## vacant O site near the interface of orthorhombic-phase HfO2(100) on amorphous Al2O3, depth 0.8 Å into o-HfO2 measured from interface 1, 1 Al + 2 Hf coordination
DFT-HSE06 results
remark: one site in one model; shallow levels aren't counted; a charge that is stable in HSE06 wasn't tried in r2SCAN
stable charge with the Fermi level at the VBM of orthorhombic HfO2: 2 e
stable charge with the Fermi level at the CBM of orthorhombic HfO2: -2 e

## an O vacancy near the interface of orthorhombic HfO2(100) on amorphous SiO2, 1.8 Å into the orthorhombic HfO2 from interface 2, at a site bonded to 3 Hf
DFT-HSE06 results
remark: one site in one model; shallow levels aren't counted
stable charge with the Fermi level at the VBM of orthorhombic HfO2: 2 e
stable charge with the Fermi level at the CBM of orthorhombic HfO2: -2 e